{"compound": "SnMg2SiO6", "space_group": "R3", "method": "DFT-PBE", "calculated VBM–CBM gap [eV]": 3.42}
{"compound": "CrZrHfN3", "space_group": "Imm2", "system": "at 8 GPa", "method": "PBE+rVV10L", "remark": "doubtful", "calculated VBM–CBM gap [eV]": 0.00}